First-principles data

compound & space group & case & theory & remark & result \\
\hline
Zr5Si3N & P63/mcm & - & r²SCAN, harmonic & - & lowest optical phonon at Γ (negative if imaginary) by r2SCAN 43 cm⁻¹; highest phonon at Γ without the LO shift by r2SCAN 576 cm⁻¹; lowest phonon among the waves that double the cell (negative if imaginary) by r2SCAN 41 cm⁻¹; most imaginary phonon (negative, or 0 if there is none) by r2SCAN 0 cm⁻¹; top of the phonon spectrum by r2SCAN 581 cm⁻¹; mean phonon frequency by r2SCAN 245 cm⁻¹ \\
ordered GeSe₀.₈₇₅S₀.₁₂₅ & P1̄, No. 2 & - & r²SCAN+D4 & - & formation energy -0.2 eV/atom \\
NaPd2In3 & P6/mmm & - & r²SCAN+rVV10 & - & net magnetic moment 0.0 μB/atom \\
Ba₂In₂O₅ & Ima2, No. 46 & (310)-oriented surface & DFT (r2SCAN) & may be polar & surface energy 1.1 J/m2 \\